We ran HSE on a neutral Sb vacancy (site 2 of 6) in In5AlSb6 (space group P3m1) (36-atom cell, from the pure elements) (remark: doubtful: it includes the strain energy of another functional's geometry) and found that its defect formation energy is 3.06 eV.
We ran HSE on Sr2PbO4-type cadmium stannate(1 1 0) surface (slab thickness = 9.7 Å) and found that its CBM depth below vacuum is 4.41 eV.
When LiAgMn2TiSe6 (space group P312) is calculated with r²SCAN, the near-Fermi-level density of states (DOS, window half-width ≈ 0.4 eV) is 0.339 states/eV per atom, the spin polarization ratio near the Fermi energy is 90.36 %, the maximum atom-resolved spin moment is 4.163 μ_B and the formation energy referenced to the P-31m phases of Ag<sub>2</sub>Mn<sub>2</sub>TiSe<sub>6</sub> and Li<sub>2</sub>Mn<sub>2</sub>TiSe<sub>6</sub> is -5.551 meV/atom.
When hafnium oxide(1 0 0) surface (space group Pmn2<sub>1</sub>) (slab thickness = 5.1 Å) is calculated with GGA-PBEsol, the CBM depth below vacuum is 2.42 eV. Experimentally, HfO2 (phase not stated) has an electron affinity of 2.7 eV.